DFT results

Formula	Space group	System	Functional	Remark	Result
alpha-Si3N4	P31c	interstitial Al	DD-RSH-CAM	a lower state may be missing; this method missed its lab check	trap level E_t − E_v (3+/2+) 2.53 eV; trap depth E_c − E_t (3+/2+) 4.72 eV
amorphous Al2O3 surface bearing 7.2 OH groups per nm²	-	inhibitor layer of imidazole (bound by imidazole → imidazole*), 1.11 nm² cell	ωB97M-V//r2SCAN+rVV10	r2SCAN+rVV10 missed its lab check on layers' densities and losses; one more molecule would fit; one patch of a glass that a learned potential made; the slab has a lower form	saturation coverage, until sites run out or further molecules gain over 0.5 eV less than the first 1.8 molecules per nm²
an isolated pair of neutral Ar atoms	-	lowest electronic state found, spin-unrestricted	scalar-relativistic Hartree-Fock	unlike r2SCAN's	net number of unpaired electrons at 0.3 Å 0.00; net number of unpaired electrons at 0.7 Å 6; net number of unpaired electrons at 1.1 Å 2
gas-phase ion-pair process e⁻ + HfF2(NH2) → HfF2⁺ + NH2⁻ + e⁻	-	-	r2SCAN-D4//ωB97X-D3(BJ)	not checked against measurements	thermodynamic threshold (T = 0 K) 11.50 eV